* molybdenum (110) (clean starting surface, added fluorine coverage 1.2 nm⁻²), recoil ejection of MoF from the surface, outward-normal kick to the whole MoF group incl. shared ligands, 10 Mo-Mo and 2 F-Mo bonds to the surface, Mo 1.48 Å below the highest atom, 0.84 nm² cell, 0 K, single trajectory at 9.008 eV recoil: r2SCAN molecular dynamics force pulling the MoF back (at 14.63 fs) 3.43 eV/Å, force pulling the MoF back (at 29.58 fs) 3.07 eV/Å, force pulling the MoF back (at 45.95 fs) 2.11 eV/Å, force pulling the MoF back (at 62.73 fs) 2.21 eV/Å, force pulling the MoF back (at 84.95 fs) 2.07 eV/Å, force pulling the MoF back (at 111.1 fs) 1.60 eV/Å